Calculated properties

Cu₂InBTe₂Se₂ (space group P1); HSEsol; harmonic average of the effective mass of holes over crystal directions 0.260 m_e; largest normal-mode wavenumber at the simulation cell's Brillouin-zone center 559.4 1/cm
ordered Mg₀.₅Cd₁.₅GeO₄ (space group R-3m); TASK; harmonic average of the effective mass of holes over crystal directions 1.207 m_e
RbVOBr₂Cl₂ (space group C2); DFT-PBEsol (remark: doubtful); harmonic average of the effective mass of holes over crystal directions 3.027 m_e
ordered Mg₀.₅Hg₀.₅Se₀.₂₅S₀.₇₅ (space group Pm); PBEsol+D3(BJ) (remark: doubtful); harmonic average of the effective mass of holes over crystal directions 0.610 m_e